First-principles data

Within LAK ΔSCF on r2SCAN geometries, a Ga atom (with a share of the trapped electrons; neighbours O at 1.82, 1.88 and 1.90 Å; nearest metal Zn at 2.59 Å; 1.62 Å from the defect) at an O vacancy (charge 0; the missing O was bonded to 2 Ga and 1 Zn; nearest metals Zn at 1.3 Å, Ga at 1.6 Å, Ga at 1.7 Å, Ga at 3.5 Å and In at 3.8 Å) in amorphous InGaZnO4 of low density (4.75 g/cm³) (remark: not checked against measurements; a learned potential made the glass) is found to have a Ga 2p XPS binding energy shift vs. the mean over Ga atoms in the defect-free film of -0.33 eV.
A Ga atom (with a share of the trapped electrons; neighbours O at 1.89, 1.91 and 1.93 Å; nearest metal Ga at 2.37 Å; 3.17 Å from the defect) at interstitial H (charge -1; as a hydroxyl; nearest metals Ga at 2.4 Å, Ga at 2.7 Å, Ga at 2.8 Å, Ga at 2.9 Å and Ga at 3.1 Å) in amorphous Ga2O3 was studied in LAK ΔSCF on r2SCAN geometries (remark: not checked against measurements; a learned potential made the glass; metals trap two of the electrons, and in HSE06 such forms are almost never as stable as charge +1; without the cell's charged background, about 0.2 eV higher per unit of positive charge), where its Ga 2p XPS binding energy shift vs. the mean over Ga atoms in the defect-free film equals -0.64 eV.